DFT results

Task: estimate the MACE-MPA-0+D3(BJ) (machine-learned potential) result for Ga$_7$AlSe$_5$S$_3$ (P3m1, trigonal) (at 3 GPa).
Answer: V/N 21.8 Å^3/atom

Task: estimate the SCAN result for PtSi$_4$ (Ccce, orthorhombic) (at 5 GPa).
Answer: density of states within about 0.2 eV of the Fermi energy 0.093 states/eV per atom